Computed values

Within r2SCAN, Y2SiTe (space group #12) is found to have a density of states N(E) averaged over approximately E_F ± 0.4 eV of 0.269 states/eV per atom.